| Formula | Space group | System | Theory | Remark | Result |
|---|---|---|---|---|---|
| diamond (carbon) | - | pair made of a Mg substitutional and a Si substitutional, minimum-energy configuration at every charge state | DD-r2SCAN | - | lowest eigenvalue of the elastic dipole tensor in charge state 0 (positive for lattice expansion) 10.5 eV; middle principal value of the elastic dipole tensor P_ij at q = 0 (positive = expands the crystal) 61.2 eV; largest principal value of the elastic dipole tensor in charge state 0 (positive for lattice expansion) 61.2 eV |
| amorphous mixed oxide of indium, gallium and zinc in the atomic proportions 4:2:3 | - | O atom (bonded to 2 In and 1 Ga; 2.74 Å from the defect) at an O vacancy with one H 3.4 Å away (charge -1; as H on metal; the missing O was bonded to 1 In, 1 Ga and 2 Zn; the metals nearest to the vacant site are In at 1.4 Å, In at 2.1 Å, In at 2.1 Å, Zn at 3.0 Å and Ga at 3.4 Å) | r²SCAN | such values missed their lab check; a learned potential made the glass; metals trap two of the electrons, and in HSE06 such forms are almost never as stable as charge +1 | C_Q(¹⁷O) 4.86 MHz; quadrupolar asymmetry parameter η_Q 0.52 |
| cleavage of the Si–N bond of the silicon nitride cluster model SiF₃-NHSiH₃ by HF in aqueous solution | - | cluster-continuum, 1 added explicit waters, etchant at 1 M, addition–elimination via an adduct | DLPNO-CCSD(T)/CBS//B3LYP-D4 plus ωB97M-V/SMD solvation | this method missed its lab check; rough, as its top isn't a saddle; ωB97M-V's Si-N barriers are far below those from measured etch rates | overall free-energy barrier ΔG‡ (25 °C, largest climb from the reactants or any earlier minimum) 56.3 kJ/mol; log10 of the Eyring rate constant per bond (s⁻¹) at 25 °C and 1 M etchant 2.9 |
| zinc-blende ZnSe | F-43m | P on Zn's site, charge +1 | HSE | from a small supercell, whose images affect the defect strongly; rough, as an atom is too loosely held to be harmonic | on-site IFC of P (isotropic) 6.7 eV/Å² |